Computed values

silicon (Si), defect pair of N at a substitutional site and Sn at a substitutional site, minimum-energy configuration at every charge state; r2SCAN meta-GGA; trace of the relaxation volume tensor for q = +1, EF at the VBM: -12.9 Å3; relaxation volume ΔV_rel of the +1 charge state, Fermi energy at the conduction band edge: -15.7 Å3; biaxial strain coefficient of the formation energy ((001) plane, tensile strain positive) in charge state +1, Fermi energy at the valence-band maximum: 99 meV/%; strain derivative of the defect formation energy for uniaxial stress along [110] (tensile strain positive), charge state +1, EF at the VBM, minimum over defect orientations: 37 meV/%; maximum strain derivative of the defect formation energy over orientations, uniaxial tension along [110], charge state +1, Fermi level at the VBM: 55 meV/%
monoclinic hafnium oxide in P21/c, #14, interstitial Au, spin state with total moment 1 μB for defect charge +2 and 0 μB for defect charge +1; r2SCAN + one-dimensional multiphonon theory with HSE06 coupling (remark: one charge is never the lowest (negative U); one vibration describes it poorly; the host also self-traps holes; such values missed their lab check badly, and real capture can be far faster); direct multiphonon-emission cross section for valence-band hole capture at 300 K, q = +1: 9.4e-18 cm²
clean α-Al2O3(0001) slab, surface O atom (bonded to 3 Al, and to Zr of the adsorbate; 0.1 Å below the adsorbate-free surface's top heavy atom; O-Al 1.79 to 2.00 Å, O-adsorbate Zr 2.31 Å) beside intact adsorbed ZrCl4, 0.73 nm⁻² coverage; PBEsol ΔSCF on r2SCAN+rVV10 geometries (remark: its lab check passed, but had no case like this); EB(O 1s) (adsorbate-free surface E_vac = 0, calibrated to one experimental line): 536.22 eV; O 1s CLS relative to the substrate component: 0.76 eV
gaseous BaI⁺, singlet, cation of: barium monoiodide; ωB97X-D3(BJ) (remark: the ion may have a lower form); Hirshfeld charge q(Ba): 1.25 e; Hirshfeld charge q(I): -0.25 e
gaseous SnMe3(NMe2); PBE0-D3(BJ); dipole moment μ: 1.00 D; highest occupied molecular orbital eigenvalue, ε_HOMO: -5.69 eV; computed ε_LUMO − ε_HOMO: 5.30 eV; zero-point vibrational energy (ZPVE): 496.2 kJ/mol; standard molar entropy S°_m(298 K): 472 J/(mol K); harmonic frequency of the strongest IR band: 2927 cm-1
the gas-phase reaction MoO2Cl2(AsH3) → MoO2Cl2 + AsH3; PBE0-D3(BJ); d(Mo-As) to the leaving ligand in the reactant: 3.167 angstrom; total bond order to the leaving ligand (Wiberg-Mayer analysis): 0.16; relaxed force constant (1/compliance constant) of the scissile bond: 7 N/m; net charge on the dissociating ligand in the undissociated reactant from Bader analysis: 0.08 e; unrelaxed electronic dissociation energy: 33 kJ/mol
(La, Nb)-codoped t-ZrO2 (P42/nmc) with dopants on 6.25% and 6.25% of cation sites, respectively, in-plane lattice fixed to the polar phase's (001) plane at -2% biaxial strain, most stable orientation of this phase, one Zr28La2Nb2O64 special quasirandom structure; r2SCAN+rVV10; CN_eff(La): 7.9; mean bond distance of La to its bonded neighbours: 2.408 angstrom; CN_eff(Zr): 6.6; mean bond distance of Zr to its bonded neighbours: 2.147 angstrom; CN_eff(Nb): 4.3; mean bond distance of Nb to its bonded neighbours: 1.914 angstrom
wurtzite AlN containing 8.33 at.% boron relative to total cations, fully relaxed, single Al44B4N48 SQS; DFT-LDA (remark: not checked against measurements); lattice constant a: 3.046 angstrom; c-axis length: 4.876 angstrom
protonolysis reaction GaF3(g) + N2H4(g) → Ga(NH2NH)F2(g) + HF(g); ωB97X-D3(BJ); r_Ga–N (new bond in product 1): 1.80 angstrom; Ga-N Mayer BO (bond formed, product 1): 1.31; Hirshfeld atomic charge of gallium in product 1: 0.71 e; distance between the newly bonded H and F atoms in the second product: 0.93 angstrom; Mayer bond order of the new H-F bond in the second product: 0.97
an isolated pair of neutral Co and Br atoms, lowest electronic state found; scalar-relativistic r2SCAN; energy of the HOMO with the atoms 2 Å apart: -4.71 eV
orthorhombic Rh2Ge in Pnma, #62, geometry optimized at the r²SCAN level, axis convention b < a < c; HSE06 hybrid DFT; ⟨vF⟩: 3.53 ×10⁵ m/s
orthorhombic platinum silicide in Pnma, #62; r2SCAN meta-GGA (remark: not checked against measurements; the lattice has imaginary phonons at 295 K in one or more functionals); Si s contribution to the projected density of states at the Fermi level: 14 %; Si p contribution to the projected density of states at the Fermi level: 36 %; Si d contribution to the projected density of states at the Fermi level: 1 %; Pt s contribution to the projected density of states at the Fermi level: 3 %; Pt p contribution to the projected density of states at the Fermi level: 4 %; Pt d contribution to the projected density of states at the Fermi level: 43 %
amorphous InGaZnO4, In atom (bonded to 6 O at 2.10 to 2.27 Å), defect-free quenched configuration #6; r2SCAN with semicore states (remark: such values missed their lab check, which had only other elements; a learned potential made the glass); C_Q (e²qQ/h) of ¹¹⁵In: -164 MHz
gas-phase dissociative ionization e⁻ + MoOCl(OEt) → MoCl(OEt)⁺ + O + 2 e⁻; B2GP-PLYP-D3(BJ)//ωB97X-D3(BJ) (remark: not checked against measurements); Eth (thermochemical, 0 K): 14.12 eV
cubic magnesium oxide (MgO) in Fm-3m, #225, O recoil, PKA bonded to 6 Mg, 184-atom supercell, T = 0 K, recoil about 3° off [100] and 3° from the direction to a bonded neighbor, impact parameter 0.1 Å with the Mg atom 2.1 Å ahead; r2SCAN molecular dynamics (remark: this method missed its lab check in oxides); displacement threshold energy Ed for creating a stable defect of any kind: 102.0 eV; Ed (Frenkel defect, not necessarily of the primary knock-on atom): 102.0 eV
an isolated pair of neutral Mn and Ga atoms, lowest electronic state found, relative to the separate atoms; scalar-relativistic PBE0 (remark: not checked against measurements); potential energy of interaction with the atoms 2 Å apart: 0.705 eV; potential energy of interaction with the atoms 2.2 Å apart: -0.190 eV
dissociation step Al(CH3CH(CH2)CH3)2Br(ad) → Al(CH3CH(CH2)CH3)2(ad) + Br(ad) on the Al/Sc-terminated Al3Sc(111) slab; RPBE//rev-vdW-DF2 (remark: this method puts whole depositions too far uphill); energy change of the surface reaction, each species adsorbed on its own: -0.25 eV
gas-phase reaction MoO2Br2 + C6H5OH → MoO2(OC6H5)Br + HBr, second reactant: a molecular model of a phenolic hydroxyl; surface modeled: an oxidised carbon mask, or a resist; transition-state theory with Eckart tunneling on ωB97M-V//ωB97X-D3(BJ) (remark: not checked against measurements); decadic logarithm of the fraction of reactive collisions in the infinite-pressure limit at 100 °C: -12.5; decadic logarithm of the fraction of reactive collisions in the infinite-pressure limit at 200 °C: -11.2; decadic logarithm of the fraction of reactive collisions in the infinite-pressure limit at 300 °C: -10.3; decadic logarithm of the fraction of reactive collisions in the infinite-pressure limit at 400 °C: -9.7
ZrO2:Ge (6.25 cat%) in the monoclinic P21/c phase, in-plane lattice fixed to the polar phase's (111) plane at +2% biaxial strain, most stable orientation of this phase, one Zr30Ge2O64 special quasirandom structure; HSE06 on r2SCAN+rVV10 geometries (remark: not checked against measurements; the polar phase is strongly distorted); ΔE relative to the polar Pca2_1 film: 7.1 meV per formula unit
clean (0001) facet of Ru, reaction C6H15O3Si* + H2 → Si(nPr)(OMe)3 + H* at a full inhibitor layer of trimethoxy(propyl)silane (bound by Si(nPr)(OMe)3 → SiC6H15O3* + ½ H2; 1.9 per nm²), slab cell with a surface area of 1.57 nm²; optB88-vdW//r2SCAN+rVV10 (remark: r2SCAN+rVV10 missed its lab check on layers' densities and losses; the reference surface relaxed to a lower form); energy change of reaction from isolated reactants to adsorbed products: -0.69 eV; ΔE, separated reactants → separated products: 0.55 eV; by-product desorption energy: 1.24 eV
monoclinic (P21/c) ZrO2 with Be on 3.12% of the cation sites and compensating vacancies on 1.56% of the O sites, stress-free, one quasi-random Zr31BeO63 cell; r2SCAN+rVV10 (remark: not checked against measurements); bulk modulus (Voigt–Reuss–Hill average): 179 GPa; shear modulus G (VRH): 88 GPa
amorphous Si3N4 with 4.3 NH2 and 4.3 NH per 100 Å² of surface, reaction Hhfac → C5HO2F6* + H* (Hhfac = hexafluoroacetylacetone (enol)), slab cell with a surface area of 1.16 nm²; r2SCAN+rVV10 (remark: its edge-sharing tetrahedra may be unusually reactive; one patch of a glass that a learned potential made; the slab has a lower form); final-state (FS) bond length of the new H–N bond: 1.04 angstrom
gas-phase reaction [BaCl2]2 → 2 BaCl2; r2SCAN-D4//PBE0-D3(BJ) (remark: not checked against measurements); Δ_dissH(298 K): 219.8 kJ/mol
ionizing collision of an electron with a free IrCl2(OH) molecule producing IrCl(OH) + Cl⁺ + 2e; B2GP-PLYP-D3(BJ)//ωB97X-D3(BJ) (remark: not checked against measurements; a ground state's spin is unsure); Eth (thermochemical, 0 K): 15.68 eV
(101) surface of α-cristobalite SiO2 with a single-silanol density of 4.9 nm⁻², O atom (in BCl3HHfO2; bonded to B and Hf; accepting an H bond from O) of the adsorbed product of the step B-O-H* + HfCl4 → B-O-HfCl3* + HCl (earlier: BCl3 binds at O-H and loses Cl as HCl, then H2O replaces the grafted group's Cl with OH, releasing HCl (twice)), 0.61 nm⁻² coverage; PBEsol ΔSCF on r2SCAN+rVV10 geometries (remark: not checked against measurements; the product may have lower forms); O 1s CLS relative to O coordinated to 2 H in an isolated H2O molecule: -2.65 eV
(11-20) 180° domain wall in wurtzite Al0.833Mg0.083Zr0.083N, armchair polarity-inversion boundary, single sample of random alloy occupancy over 240 sites; HSE06 on r2SCAN+rVV10 geometries (remark: not checked against measurements); σDW: 250 mJ/m²; mean Eb for domain wall motion by one step, wall kept flat: 228 mJ/m²
tetragonal LaIrSi3 in I4mm, #107, r²SCAN geometry; HSE06 hybrid DFT; ρ₀λ product along a (constant mean free path approximation): 20.3 ×10⁻¹⁶ Ω m²; ρ₀λ product along c (constant mean free path approximation): 19.2 ×10⁻¹⁶ Ω m²; constant-mean-free-path ρλ (harmonic mean over the three principal axes): 19.9 ×10⁻¹⁶ Ω m²
amorphous 1:3:6 indium-gallium-zinc oxide, Zn atom (neighbours O at 1.93, 2.04 and 2.08 Å; H at 1.82 Å; nearest metal Zn at 2.84 Å; 1.69 Å from the defect) at an O vacancy holding one H (charge 0; as H on metal; the missing O was bonded to 1 In, 1 Ga and 2 Zn; nearest metals Zn at 1.7 Å, Zn at 1.9 Å, Ga at 2.2 Å, In at 2.3 Å and Zn at 2.8 Å); LAK on r2SCAN geometries (remark: a learned potential made the glass; it may ionize in a larger cell; this form is never the stable one in HSE06); s contribution to the local spin moment in the PAW sphere: 0.032 electrons; on-site p spin magnetisation within the PAW radius: 0.030 electrons; local d spin magnetization in the PAW sphere: 0.014 electrons
clean (100)-oriented TiN surface, reaction RuO4 → RuO3* + O* at a full inhibitor layer of thiophene (bound by thiophene → C4H3S* + ½ H2; 3.9 per nm²), less one molecule per cell,, 1.78 nm² supercell, gas pressure 10 Pa; transition-state theory on rev-vdW-DF2//r2SCAN+rVV10 (remark: not checked against measurements; an unconfirmed saddle; other bonds change too; with estimated vibrations); common logarithm of the rate coefficient for the reverse process (per second) at 250 °C: 6.8
clean (110) facet of W, reaction Hf(MeCp)2Me(OMe) → Hf(MeCp)2(OMe)* + Me* (Hf(MeCp)2Me(OMe) = methoxo(methyl)bis(methylcyclopentadienyl)hafnium) at a full inhibitor layer of trimethoxy(propyl)silane (bound by Si(nPr)(OMe)3 → SiC5H13O2* + CH2O* + ½ H2; 2.0 per nm²), less one molecule per cell,, 1.48 nm² supercell, gas pressure 10 Pa; transition-state theory on rev-vdW-DF2//r2SCAN+rVV10 (remark: not checked against measurements; from a constrained structure, not a true saddle; other bonds change too; the product can fall back, so it assumes a further step that takes 1 s; the reference layer relaxed to a lower form; with estimated vibrations); lg(r_net / s⁻¹) per site, competing pathways excluded, T = 150 °C: -4.1; lg(r_net / s⁻¹) per site, competing pathways excluded, T = 250 °C: -4.8; lg(r_net / s⁻¹) per site, competing pathways excluded, T = 350 °C: -6.8
gaseous BMe2(NHMe), name: dimethyl(methylamino)borane; CCSD(T)//ωB97X-D3(BJ) (remark: not checked against measurements); adiabatic IP: 9.10 eV
La-doped monoclinic HfO2 (P21/c) with La on 12.5% of cation sites and charge-compensating vacancies on 3.12% of O sites, fully relaxed, single Hf28La4O62 SQS; DFT-LDA; tr(ε^S)/3 (static, relative): 18.4; smallest principal component of the clamped static dielectric tensor: 15.9; intermediate principal static κ at fixed strain: 18.9; ε_max^S (static, largest principal value): 20.5